a-InGaZnO₄, O vacancy (charge +1; the missing O was bonded to 2 In and 1 Zn; nearest metals In at 1.9 Å, In at 2.2 Å, Zn at 2.5 Å, Ga at 3.4 Å and Ga at 3.6 Å) / LAK on r²SCAN geometries (remark: not checked against measurements; a learned potential made the glass; this form is never the stable one in HSE06) / rms EPR linewidth ΔB_rms (whole pattern, In, Ga and H hyperfine structure) 374.0 mT / second-moment width √M2 of the full In, Ga and H ESR hyperfine envelope omitting the nucleus with the largest share of M2 91.1 mT / PR_spin (fraction of cell, ≈170 atoms) 0.039